{"compound": "InGaZnO4 in the amorphous state", "system": "In atom (neighbours O at 2.09, 2.11, 2.17, 2.19 and 2.24 Å; nearest metal Ga at 2.93 Å; 2.75 Å from the defect) at interstitial H (charge 0; as H on metal; nearest metals Zn at 1.7 Å, Ga at 2.4 Å, In at 2.7 Å, Zn at 2.8 Å and Ga at 2.9 Å)", "method": "HSE06 on r2SCAN geometries", "remark": "a learned potential made the glass; the structure isn't a minimum in HSE06; this method's Ga and In couplings were 30 to 70% too small in two measured radicals; the isotropic part lacks core polarization; this form is never the stable one in HSE06", "Fermi contact term for ¹¹⁵In [MHz]": -53.6, "smallest-magnitude principal value of the ¹¹⁵In hyperfine tensor [MHz]": -51.9, "¹¹⁵In hyperfine interaction along the principal axis of second-strongest coupling [MHz]": -52.7, "¹¹⁵In hyperfine coupling tensor principal component (largest in magnitude) [MHz]": -56.3}